Calculated properties

| formula | system | functional | remark | result |
|---|---|---|---|---|
| free-standing (-111) slab of monoclinic (P21/c) Hf0.5Zr0.5O2 with 5 cation layers | Hf and Zr in alternate planes, at +3% biaxial strain, bare | r²SCAN+rVV10 | not checked against measurements; the k-mesh can miss a band edge | E_ea relative to the bulk conduction-band edge (mean of both sides) 2.71 eV |
| a free-standing (100) film of 7 cation layers cut from monoclinic (P21/c) ZrO2 | bare | r²SCAN+rVV10 | not checked against measurements; the k-mesh can miss a band edge | depth of the bulk conduction band minimum below the higher of the two surface vacuum levels 3.63 eV; electron affinity χ of the lower-E_vac face, referenced to the bulk conduction band minimum 3.35 eV |
| free-standing rutile (P42/mnm) TiO2(110) slab with 4 cation layers | 2×1 cell, with 1 × (O replaced by 2 F) on each face per 38 Å² cell | HSE06 on r²SCAN+rVV10 geometries | not checked against measurements; the k-mesh can miss a band edge | E_ea relative to the bulk conduction-band edge (mean of both sides) 5.48 eV |
| a free-standing (210) film of 7 cation layers cut from antipolar orthorhombic (Pbca) HfO2 | indexed on a 10.0 × 5.2 × 5.0 Å cell, bare | r²SCAN+rVV10 | not checked against measurements; the k-mesh can miss a band edge | depth of the bulk conduction band minimum below the higher of the two surface vacuum levels 1.58 eV; electron affinity χ of the lower-E_vac face, referenced to the bulk conduction band minimum 1.47 eV |